Calculations on a F interstitial defect (F_i) in vanadium silicide VSi2 [P6_222, hexagonal] (under 1 bar of F2, if no compound forms) with r²SCAN+rVV10 on rescaled r²SCAN geometries (remark: not checked against measurements) yield a log10 of the fluorine solubility (atoms per host atom) at 100 °C of -22.9, a log10 of the fluorine solubility (atoms per host atom) at 400 °C of -14.6 and a log10 of the fluorine solubility (atoms per host atom) at 800 °C of -10.8.
With RPBE on rescaled r²SCAN geometries, we obtain for a F interstitial defect (F_i) in tungsten carbide W2C [P-31m, trigonal] (under 1 bar each of HF and H2, if no compound forms) (remark: not checked against measurements) a log10 of the fluorine solubility (atoms per host atom) at 100 °C of -49.6, a log10 of the fluorine solubility (atoms per host atom) at 400 °C of -29.6 and a log10 of the fluorine solubility (atoms per host atom) at 800 °C of -20.2.
Calculations on a F interstitial defect (F_i) in vanadium nitride V2N [P-31m, trigonal] (under 1 bar of F2, if no compound forms) with r²SCAN+rVV10 on rescaled r²SCAN geometries (remark: not checked against measurements; beyond the dilute limit, so only a formal value) yield a log10 of the fluorine solubility (atoms per host atom) at 100 °C of 5.6, a log10 of the fluorine solubility (atoms per host atom) at 400 °C of 0.9 and a log10 of the fluorine solubility (atoms per host atom) at 800 °C of -1.2.